GaZnAsS [#160]; optB86b-vdW; volumetric mass density 4.67 g/cm3; E_compound − E_competing phases 33 meV atom⁻¹